DFT results

Task: estimate the r2SCAN meta-GGA result for PbAl2O4 in Ama2.
Answer: G-modulus 41 GPa and modulus of elasticity 105 GPa

Q: What does r²SCAN, from the optical spectrum give for PdPt2Ga6 in P-3m1, no. 164?
A: The plasma frequency of the conduction electrons is 7.84 eV.